Computed values

When ordered Ga₀.₅Al₀.₅F₃ in R3̄, No. 148 is calculated with r2SCAN shifted to the HSE06 gap, the n(0) is 1.41, the ε_inf is 1.99, the n(589 nm) is 1.42, the long-wavelength birefringence is 0.001, the Δn(589 nm) is 0.001 and the constringence is 120.
When Mg3 O6 Te1 in R3, No. 146 is calculated with r2SCAN shifted to the HSE06 gap, the n(0) is 1.77, the ε_inf is 3.15, the n(589 nm) is 1.80, the long-wavelength birefringence is 0.007, the Δn(589 nm) is 0.007 and the constringence is 49.
We ran r2SCAN+rVV10 shifted to the HSE06 gap on Br1 Cs5 F4 in C2/m, No. 12 and found that its n(0) is 1.58, its ε_inf is 2.50, its n(589 nm) is 1.60, its long-wavelength birefringence is 0.013, its Δn(589 nm) is 0.014 and its constringence is 55.
We ran r2SCAN shifted to the HSE06 gap on F7 K2 Rb1 Zn2 in I4/mmm, No. 139 and found that its n(0) is 1.47, its ε_inf is 2.15, its n(589 nm) is 1.47, its long-wavelength birefringence is 0.001, its Δn(589 nm) is 0.001 and its constringence is 95.